GGA-PBEsol gives AgTi$_{4}$ (No. 139) (+4.5% shear deformation between [100] and [001]) an electronic density of states near the Fermi level (within about 0.2 eV) of 1.251 states/eV per atom, a strain energy of 7.114 meV per atom and a τ of 3.086 GPa.

DD-r2SCANH predicts that wurtzite ZnO (No. 186) (+4.5% shear deformation between [1$\bar{1}$00] and [11$\bar{2}$0]) has a computed VBM–CBM gap of 3.22 eV. In experiments on unstrained ZnO (P63mc), the band gap is 3.37 eV (300 K).

GGA-PBEsol gives Cs$_{2}$Se$_{2}$O$_{5}$ (No. 1) a length of lattice vector b of 6.086 angstrom, a c lattice constant of 7.996 angstrom, a ρ$_{calc}$ of 3.612 g cm⁻³, a mean nearest-neighbor separation of 1.976 angstrom and a mean bond length at the Se site for 2-fold coordination of 1.669 angstrom.

PET-OMAD-S (machine-learned potential) gives Tl2AlH5 (P4/mmm) a C44 of 12.27 GPa, a ν$_{VRH}$ of 0.276, a longitudinal wave speed c$_{L}$ in a polycrystal of 2.833 km/s, a transverse wave speed c$_{T}$ in a polycrystalline solid of 1.575 km/s and an elastic-constant Debye temperature T$_{D}$ of 213.3 K.

r2SCAN0 predicts that HgBiOSe (No. 5) has a computed VBM–CBM gap of 2.38 eV.

HSE predicts that TaW$_{5}$Nb$_{2}$ (No. 139) has a wavenumber of the lowest-lying optical phonon at the Brillouin zone centre (negative if imaginary) of 147.8 1/cm.

PET-OMAD-S+D3(BJ) (machine-learned potential) gives MgHg$_{2}$Zn$_{5}$Te$_{8}$ (No. 156) a volume of 29.1 Å3/atom.

MS2 predicts that hcp Ir (No. 194) (remark: doubtful) has a mean Fermi velocity ⟨v$_{F}$⟩ of 5.295 10⁵ m/s.